Calculated properties

With DFT (r2SCAN), we obtain for BaCaAuSb (F-43m) a powder SHG coefficient of 113 pm/V, a maximum SHG coefficient d for parallel pump and harmonic polarizations of 154 pm/V, a RI of 4.388 and a Miller's ratio of 0.019 pm/V.